First-principles data

Formula & Symmetry & System & Functional & Exfoliation energy E_exf from HSE06 with the MBD-FI dispersion correction [meV/Å^2] \\
\hline
monoclinic Sn3O4 & C2/m, #12 & scheme: MBD-FI, parts: layers & HSE06+MBD-FI (on r2SCAN+rVV10's structures) & 25.8 \\
berndtite (SnS2) & P-3m1, #164 & scheme: MBD-FI, parts: layers & HSE06+MBD-FI (on r2SCAN+rVV10's structures) & 10.9 \\
2H-NbS2 & - & scheme: MBD-FI, parts: layers & HSE06+MBD-FI (on r2SCAN+rVV10's structures) & 21.2 \\